- Sc2PtGe2 (No. 12): DFT (r2SCAN) resistivity times mean free path along worst axis 26.8 ×10⁻¹⁶ Ω m², spin polarisation of current 13 %
- SrIn4 (No. 139): DFT (r2SCAN) resistivity times mean free path along worst axis 62.5 ×10⁻¹⁶ Ω m²
- MnPdAu2 (P4/mmm): DFT (r2SCAN) resistivity times mean free path along worst axis 36.5 ×10⁻¹⁶ Ω m²
- Hf2MoB2 (No. 127): DFT (r2SCAN) resistivity times mean free path along worst axis 15.8 ×10⁻¹⁶ Ω m²
- Mg3TiPt12 (P4/mmm): DFT (r2SCAN) resistivity times mean free path along worst axis 14.8 ×10⁻¹⁶ Ω m²
- Mn2FeRh (I-4m2): DFT (r2SCAN) resistivity times mean free path along worst axis 19.5 ×10⁻¹⁶ Ω m², spin polarisation of current 38 %
- TaFe6Al5 (No. 10): DFT (r2SCAN) resistivity times mean free path along worst axis 54.6 ×10⁻¹⁶ Ω m²
- AgZn2Ga (No. 160): DFT (r2SCAN) resistivity times mean free path along worst axis 10.3 ×10⁻¹⁶ Ω m²
- Zr2TiNi3PdAs4 (No. 6): DFT (r2SCAN) resistivity times mean free path along worst axis 234 ×10⁻¹⁶ Ω m²
- Y5HgSe4 (No. 87): r²SCAN+rVV10 resistivity times mean free path along worst axis 38.1 ×10⁻¹⁶ Ω m²
- PrPdSb2 (No. 129): r²SCAN+rVV10 resistivity times mean free path along worst axis 42.4 ×10⁻¹⁶ Ω m²
- W5Ir6Pt (No. 71): DFT (r2SCAN) resistivity times mean free path along worst axis 21.6 ×10⁻¹⁶ Ω m²
- Ir2VAl (No. 123): DFT (r2SCAN) resistivity times mean free path along worst axis 19.1 ×10⁻¹⁶ Ω m²
- Ca2LaNi4Ga2 (C2/m): DFT (r2SCAN) resistivity times mean free path along worst axis 25.8 ×10⁻¹⁶ Ω m²
- LaAu2As2 (No. 63): DFT (r2SCAN) resistivity times mean free path along worst axis 77.4 ×10⁻¹⁶ Ω m²
- V2MnGe (Ama2): DFT (r2SCAN) resistivity times mean free path along worst axis 31.2 ×10⁻¹⁶ Ω m², spin polarisation of current 33 %